(0001) face of beta-Si3N4 carrying 6.0 NH2 sites and 6.0 NH sites per nm², band of the bend of NH bonded to two Si (mixed with the antisymmetric Si-N stretch of NH bonded to two Si; one mode per cell) at the reacting site after the step N-H* + Hf(OMe)4 → N-Hf(OMe)3* + MeOH, in-plane cell area of 1.5 nm²; DFT (PBEsol) (remark: not checked against measurements; the product may have lower forms; rough, from few k-points); IR band intensity per simulation cell (sum over both field directions parallel to the surface) 160 km/mol
gaseous V(iPr)Cl3, name: trichloro(isopropyl)vanadium; r²SCAN-D4//ωB97X-D3(BJ) (remark: not checked against measurements; this method's vertical and adiabatic electronic energies are in an impossible order, so at least one is poor); vertical ionization energy 8.12 eV; AIE (cation rearranges) 8.53 eV
Al2O3 on As-terminated In0.5Ga0.5As(001), Ga atom (bonded to 1 O at 1.81 Å and 3 As at 2.55 to 2.65 Å; bonded to the added O; 2.0 Å into the In0.5Ga0.5As from the interface) at an As dangling bond (backed by one Al, one Ga and one In) with O in place of the As (charge 0; 0.7 Å into the In0.5Ga0.5As from the interface) in a stack; HSE06 ΔSCF (remark: atoms' shifts narrowly missed their lab check; one small model of the interface; the alloy is an ordered stand-in); Ga 2p XPS chemical shift relative to the average binding energy inside defect-free In0.5Ga0.5As 0.36 eV
lead-doped TiO2 anatase with interstitial hydrogen (1 Pb in place of Ti and 2 H_int in 16 formula units), most stable configuration found, cell and ions fully relaxed, C2 symmetry, ideal anatase axes (a ≤ b), single-domain response at fixed strain, T = 0 K; DFT (PBEsol) (remark: the same calculation in r2SCAN+rVV10 missed its lab check); dielectric constant along b between fields of ±1 MV/cm 46.1; field-induced polarization at 1 MV/cm along the b axis, for the stiffer field polarity 3.99 μC cm⁻²; energy stored per unit volume in a 1 MV/cm field along the stiffer of the ±b directions 1.99 J/cm³; b-axis polarization induced by a 1 MV/cm field of the softer polarity 4.00 μC cm⁻²; dielectric energy density at 1 MV/cm applied in the more easily polarised sense of the b axis 2.00 J/cm³
gas-phase formation of SiBrI3 and HBr from SiBr2I2 and HI by protonolysis; ωB97X-D3(BJ); entropy of activation at 298 K with respect to the free reactants (singlet channel, 1 bar standard state) -148.1 J/(mol K); ΔZPVE from the separated reactants to the singlet TS -1.3 kJ mol⁻¹
GaAs (F-43m) at a substitutional Sn doping level of 6.9×10²⁰ cm⁻³ (As-site dopant fraction x = 3.12%), neutral dopants arranged periodically, fixed undoped r2SCAN cell, without spin-orbit interaction; LAK on r²SCAN geometries (remark: not checked against measurements); εv − εF 0.182 eV; E_CBM − EF 1.398 eV
non-crystalline Ga-Zn oxide of metal composition Ga:Zn = 5:1, O atom (of a hydroxyl; neighbours Ga at 1.93 Å (which has 5 O), Ga at 2.11 Å (4 O); H at 0.968 Å; 0.97 Å from the defect) at interstitial H (charge -1; as a hydroxyl; nearest metals Ga at 2.4 Å, Ga at 2.6 Å, Zn at 2.7 Å, Ga at 3.0 Å and Ga at 3.2 Å); r²SCAN ΔSCF (remark: a learned potential made the glass; metals trap two of the electrons; includes a lasting rearrangement of the glass; without the cell's charged background, about 0.2 eV higher per unit of positive charge); O 1s core-level shift (CLS) from the mean O binding energy in the pristine film 0.61 eV
4H-carborundum, S dopant on a C site next to a native C interstitial, k-type C site, M = 1 μB (q = +3), M = 0 μB (q = +2), metastable structure at q = +2; DD-r²SCAN (remark: the pair isn't bound at some charges; such values missed their lab check); luminescence band width at 0 K for capture of an electron by the defect with charge +3 0.28 eV